A surface Rh atom (bonded to H and 9 Rh, and to Se of the adsorbate; 0.1 Å above the adsorbate-free surface's top heavy atom; one of 2 alike) beside reacted H2Se (split into Se (on Rh) and 2 × H (on Rh)) on bare Rh(111) (coverage 1.01 per nm²) was studied in r2SCAN ΔSCF on r2SCAN+rVV10 geometries (remark: its lab check passed, but had no case like this; other products may be lower), where its Rh 3d5/2 core-electron binding energy (CEBE) from E_F on a scale anchored to one measured line equals 307.08 eV, its Rh 3d5/2 relative binding energy (substrate line set to zero) equals -0.14 eV, its initial-state contribution to the Rh 3d5/2 core-level shift relative to the substrate peak equals -0.30 eV and its final-state component of the Rh 3d5/2 CLS (referenced to the substrate line) equals 0.16 eV.